formula, space group, system, functional, shortest distance between the two S atoms [Å]
Hg2SSe5Te2Zn6, P1, close pair, HSE06, 3.982